{"compound": "hafnium monosulfide", "space_group": "I4₁md, tetragonal", "method": "HSE06", "volume [Å3/atom]": 17.0}
{"compound": "SnPtZnLi", "space_group": "F4̄3m, cubic", "method": "PBEsol", "heat of formation [eV atom⁻¹]": -0.53}
{"compound": "AlHg₂CuSe₄", "space_group": "I4̄, tetragonal", "method": "PET-MAD-S 1.6 (machine-learned potential)", "remark": "without LO-TO splitting", "highest optical phonon frequency at Γ [cm⁻¹]": 348}
{"compound": "TiSi5Mo2Ru4", "space_group": "I4/mmm", "method": "rVV10", "remark": "doubtful: it includes the strain energy of another functional's geometry", "heat of formation [eV atom⁻¹]": -0.41}